When Co replacing Ca (Co_{Ca}) in cubic calcium metasilicate perovskite (25% Co) is calculated with PBEsol+U (remark: doubtful: the cell's symmetry or starting geometry may have kept it from a lower structure), the largest spin moment on one atom is 2.745 μB.
When the (0001) surface of Co (P6/mmm) (10.4 Å film) is calculated with HSE, the largest spin moment on one atom is 2.279 μB.